With EAM (force field), we obtain for Ni₃CuAl₄ (space group R3̄m, No. 166) (+2% biaxial strain parallel to (0001)) an energy relative to the unstrained cell of 5.082 meV/atom and a mean in-plane stress, positive in tension of 2.830 GPa. Calculations on ordered In₁.₅Ga₀.₅O₃ (space group R3, No. 146) with HSEsol yield a calculated smallest direct gap of 2.965 eV. Calculations on GeSc2SeTe3 (space group Imm2) with PBEsol yield an energy of formation of -0.9 eV/atom. With PET-OMat-S (machine-learned potential), we obtain for Zn₂AsBr (space group P3m1, No. 156) a volume of 28 Å³/atom. With PBEsol, we obtain for In₂NiSn (space group P4/mmm, No. 123) (remark: doubtful: it includes the strain energy of another functional's geometry) an energy of formation of 0.0 eV/atom. Calculations on RhCo₆Ni₅ (space group P3m1, No. 156) (+0.8% uniaxial deformation along [0001]) with PBE yield a lattice constant a of 2.527 Å, a lattice constant c of 24.57 Å, a density of 9.165 g/cm³, a mean distance to the nearest neighbour of 2.482 Å, a shortest distance from Rh to its first shell of neighbours of 2.527 Å and a longest distance from Rh to its first shell of neighbours of 2.641 Å. With LAK, we obtain for ordered Mg₀.₇₅Zn₀.₂₅O (space group R3̄m, No. 166) (remark: doubtful: it includes the strain energy of another functional's geometry) an energy relative to the R3m structure of -71.19 meV/atom. With PBEsol, we obtain for Ta2O5 (space group Pmm2) (+3.6% biaxial strain in the (001) plane, other dimensions held) a mean distance to the nearest neighbour of 1.971 Å, a shortest distance from O to its first shell of neighbours of 1.928 Å and a longest distance from O to its first shell of neighbours of 2.137 Å.